First-principles data

Task: estimate the r2SCAN meta-GGA result for B6P in R-3m (at 300 K).
Answer: third-order anharmonic force in classically sampled thermal configurations as a percent of the harmonic force 12, percentage share of four-phonon interactions in the scattering of heat-conducting phonons 1 and Wigner coherence term as a percentage of total κL 0.00

Task: estimate the r2SCAN+U result for Ca2TaMoO6 in P21/c, #14 (at a temperature of 600 K).
Answer: third-order anharmonic force in classically sampled thermal configurations as a percent of the harmonic force 21, percentage share of four-phonon interactions in the scattering of heat-conducting phonons 14 and Wigner coherence term as a percentage of total κL 22

Q: What does r2SCAN+U give for layered Li2MnO3 in C2/m (at 600 K)?
A: The third-order anharmonic force in classically sampled thermal configurations as a percent of the harmonic force is 22, the percentage share of four-phonon interactions in the scattering of heat-conducting phonons is 19 and the Wigner coherence term as a percentage of total κL is 18.

Q: What does r2SCAN meta-GGA give for MnCrVS4 in Cm, #8 (at a temperature of 300 K)?
A: The third-order anharmonic force in classically sampled thermal configurations as a percent of the harmonic force is 19, the percentage share of four-phonon interactions in the scattering of heat-conducting phonons is 10 and the Wigner coherence term as a percentage of total κL is 5.

Task: estimate the r2SCAN+U result for BaSr4Fe5O15 in P4/mmm (at 300 K).
Answer: third-order anharmonic force in classically sampled thermal configurations as a percent of the harmonic force 17 and percentage share of four-phonon interactions in the scattering of heat-conducting phonons 9

Task: estimate the r2SCAN meta-GGA result for Li2BaCaP2 in P-3m1, #164 (at a temperature of 300 K).
Answer: third-order anharmonic force in classically sampled thermal configurations as a percent of the harmonic force 16, percentage share of four-phonon interactions in the scattering of heat-conducting phonons 20 and Wigner coherence term as a percentage of total κL 11

Task: estimate the r2SCAN meta-GGA result for AgAl3As2Se2 in P-4m2, #115 (at a temperature of 600 K).
Answer: third-order anharmonic force in classically sampled thermal configurations as a percent of the harmonic force 26, percentage share of four-phonon interactions in the scattering of heat-conducting phonons 33 and Wigner coherence term as a percentage of total κL 15

Q: What does r2SCAN meta-GGA give for molybdenum dinitride (MoN2) in P63/mmc, #194 (at a temperature of 300 K)?
A: The third-order anharmonic force in classically sampled thermal configurations as a percent of the harmonic force is 10, the percentage share of four-phonon interactions in the scattering of heat-conducting phonons is 1 and the Wigner coherence term as a percentage of total κL is 0.00.

Q: What does r2SCAN meta-GGA give for GdYScSbO7 in Imma (at 300 K)?
A: The third-order anharmonic force in classically sampled thermal configurations as a percent of the harmonic force is 13, the percentage share of four-phonon interactions in the scattering of heat-conducting phonons is 14 and the Wigner coherence term as a percentage of total κL is 27.

Q: What does r2SCAN meta-GGA give for NbPt2 in Immm, #71 (at a temperature of 600 K)?
A: The third-order anharmonic force in classically sampled thermal configurations as a percent of the harmonic force is 21, the percentage share of four-phonon interactions in the scattering of heat-conducting phonons is 16 and the Wigner coherence term as a percentage of total κL is 2.

Task: estimate the r2SCAN meta-GGA result for cesium hexafluoroplatinate(IV) (Cs2PtF6) in P-3m1, #164 (at a temperature of 300 K).
Answer: third-order anharmonic force in classically sampled thermal configurations as a percent of the harmonic force 19, percentage share of four-phonon interactions in the scattering of heat-conducting phonons 22 and Wigner coherence term as a percentage of total κL 17

Task: estimate the r2SCAN meta-GGA result for Cu2MgSiTeSe3 in Cm, #8 (at a temperature of 600 K).
Answer: third-order anharmonic force in classically sampled thermal configurations as a percent of the harmonic force 30, percentage share of four-phonon interactions in the scattering of heat-conducting phonons 25 and Wigner coherence term as a percentage of total κL 8

Q: What does r2SCAN meta-GGA give for Ir3Si4 in Pnma, #62 (at a temperature of 300 K)?
A: The third-order anharmonic force in classically sampled thermal configurations as a percent of the harmonic force is 14, the percentage share of four-phonon interactions in the scattering of heat-conducting phonons is 4 and the Wigner coherence term as a percentage of total κL is 3.

Task: estimate the r2SCAN+U result for CrSnO4 in C2/m, #12 (at a temperature of 300 K).
Answer: third-order anharmonic force in classically sampled thermal configurations as a percent of the harmonic force 13, percentage share of four-phonon interactions in the scattering of heat-conducting phonons 3 and Wigner coherence term as a percentage of total κL 1

Q: What does r2SCAN meta-GGA give for BaAl4O7 in Pnma, #62 (at a temperature of 300 K)?
A: The third-order anharmonic force in classically sampled thermal configurations as a percent of the harmonic force is 15, the percentage share of four-phonon interactions in the scattering of heat-conducting phonons is 11 and the Wigner coherence term as a percentage of total κL is 32.

Q: What does r2SCAN meta-GGA give for IrGe4 in P3121 (at 600 K)?
A: The third-order anharmonic force in classically sampled thermal configurations as a percent of the harmonic force is 25, the percentage share of four-phonon interactions in the scattering of heat-conducting phonons is 9 and the Wigner coherence term as a percentage of total κL is 12.